{"formula": "clean Cu(111)", "case": "surface Cu atom (bonded to H and 9 Cu; 0.1 Å above the adsorbate-free surface's top heavy atom; one of 3 alike) beside the adsorbed product of the step H2O → OH* + H* (H2O dissociates at a bond to H), surface concentration Γ = 1.14 nm⁻²", "xc": "RPBE ΔSCF on r2SCAN+rVV10 geometries", "remark": "the product may have lower forms", "EB(Cu 2p3/2) (EF = 0, calibrated to one experimental line) [eV]": 932.70, "Cu 2p3/2 CLS relative to the substrate component [eV]": -0.11}
{"formula": "clean Cu₂O(111) surface", "case": "surface Cu atom (bonded to 2 H and O, and to C of the adsorbate; 0.7 Å below the adsorbate-free surface's top heavy atom) beside reacted AlEt3 (split into C4H10Al (on Cu and O) and C2H5O (with O from the slab, with no bond to the surface)), surface concentration Γ = 0.81 nm⁻²", "xc": "HSE06 ΔSCF on r2SCAN+rVV10 geometries", "remark": "its lab check passed, but had no case like this; another termination may be more stable; the surface is metastable, as it has a lower form; its calibration, in a metal, may not carry over; other products may be lower; less sure for a transition metal in a compound", "BE(Cu 2p3/2) relative to E_vac of the surface prior to adsorption (single-line experimental calibration) [eV]": 938.17}